Compound  Symmetry  Theory  Volume [Å³/atom]
tetragonal LuTi2Mn3  #123  MACE-MPA-0 (machine-learned potential)  15.4